According to optB88-vdW//r2SCAN+rVV10, MoOCl4 adsorbed on a full inhibitor layer of aniline (bound by aniline + OH* → C6H6N* + H2O; 4.5 per nm²), less one molecule per cell, on amorphous Al2O3 surface bearing 7.2 OH groups per nm² (lateral cell area: 1.11 nm²) (remark: not checked against measurements; includes a rearrangement of the surface; one patch of a glass that a learned potential made; the slab has a lower form) has a molecular adsorption energy (negative if bound) of -1.27 eV. According to ωB97M-V//ωB97X-D3(BJ), gaseous InH3(NMe3) (name: trihydrido(trimethylamine)indium) (remark: not checked against measurements; the ion is at best metastable) has a VDE of the anionic complex of weakly interacting fragments of 1.28 eV. According to HSE06-D3//r2SCAN+rVV10, CF2 adsorption on chlorinated monoclinic HfO2(-111) bearing 2.3 μ1-Cl and 6.9 μ2-Cl per nm² (coverage 0.76 per nm², reacted: split into CFCl (with Cl from the surface, on Hf) and F (on Hf), 1 C-F bond opened) (remark: not checked against measurements; other products may be lower) has a reactive adsorption energy relative to the gas-phase molecule (negative = exothermic) of -0.71 eV. According to DD-RSH-CAM, the point defect Re_B in h-boron nitride (remark: spin-orbit coupling matters here, and is left out; less sure for a partly filled d or f shell) has a (-1/-2) CTL above the VBM of 5.94 eV and a (-1/-2) CTL below the CBM of 0.79 eV. At the transition-state theory on HSE06-D3(BJ)//r2SCAN+rVV10 with a ωB97M-V cluster correction level, the etch step (*Si)GeF3 + H2O(g) → *SiH + GeF3(OH)(g) (H2O breaking the last Ge-Si back bond) on slab of Si(111) whose top-layer atoms are each capped with one H (periodic slab with a lateral area of 1.15 nm²) (remark: r2SCAN+rVV10 missed its lab check on barriers) shows a log10(r/s⁻¹) for barrier crossing per vacant site from the gas at 1 Torr and 25 °C of -34.4, a log10(r/s⁻¹) for barrier crossing per vacant site from the gas at 1 Torr and 250 °C of -18.7, a log10(r/s⁻¹) for barrier crossing per vacant site from the gas at 1 Torr and 600 °C of -10.2, a log10 of the elementary-step rate constant in s⁻¹ from the adsorbed state at T = 25 °C of -28.2 and a log10 of the elementary-step rate constant in s⁻¹ from the adsorbed state at T = 250 °C of -10.9. According to optB88-vdW//rev-vdW-DF2, the conversion of Ru(PF3)* to PF3* and Ru* on the oxygen-covered (9.8 atoms/nm²) (0001) face of ruthenium (simulation cell of 1.02 nm² in the surface plane) (remark: the same calculation in rev-vdW-DF2 missed its lab check on clean surfaces' barriers; the barrier may be too high, as the path starts above the reactants' lowest state; the saddle has no imaginary mode on a rigid slab) has an activation energy from the adsorbed reactant of 1.24 eV. At the LAK with a full core hole on r2SCAN geometries level, the O atom (of those within 4 Å) whose 1s level changes most at an O vacancy (charge +2) in amorphous In-Ga mixed oxide with a molar In-to-Ga ratio of 1:1 (remark: such values missed their lab check; a learned potential made the glass; some sites include a lasting rearrangement of the glass) shows a spectral center of mass of the oxygen K-edge XAS within 528–548 eV, after 1 eV broadening and alignment to the measured ZnO peak, mean over 16 sites of 538.50 eV, a min E_centroid across 16 sites for O K-edge XAS (528–548 eV, 1 eV broadening, calibrated on the measured ZnO peak) of 538.03 eV, a highest O K-edge XAS centroid among 16 sites (528–548 eV window, 1 eV broadening, aligned to the experimental peak of ZnO) of 539.22 eV, a site-to-site variation (1σ) in the O K-edge XAS centroid energy across 16 sites of 0.31 eV, an O K-edge XAS centroid (528–548 eV, 1 eV broadening, calibrated to the measured ZnO peak), averaged over the 4 sites bonded to 2 In and 1 Ga of 538.38 eV and an O K-edge XAS centroid (528–548 eV, 1 eV broadening, calibrated to the measured ZnO peak), averaged over the 6 sites bonded to 1 In and 2 Ga of 538.78 eV. According to r2SCAN+rVV10, a gain peak (mostly the C-C stretch of CH3 bonded to C) in the infrared difference spectrum (after less before, reacting groups only, field normal to the surface, 20 cm-1 line width) of the step O-H* + Hf(NEtMe)4 → O-Hf(NEtMe)3* + HNEtMe on OH-terminated α-cristobalite SiO2(101) with 4.9 single Si-OH groups per nm² (lateral cell size 1.6 nm²) (remark: not checked against measurements; the product may have lower forms) has a ΔI_IR gained per cell (equal-height single line) of 60 km/mol.